DFT results

According to Meep, on r2SCAN, Ni2WHfB2 (Pmn21, No. 31) has a contrast of the mask's dense lines of 96.1 % and a mask's difference in best focus between two pitches of 5.7 nm.
According to Meep, on r2SCAN+rVV10, Ga2Ir6B (I4/m, No. 87) has a contrast of the mask's dense lines of 95.4 % and a mask's difference in best focus between two pitches of 6.2 nm.